Calculated properties

formula	symmetry	functional	remark	maximum first-shell bond length around yttrium [Å]
La2YMn4Sn4	Immm	DFT (r2SCAN)	not the ground state	3.262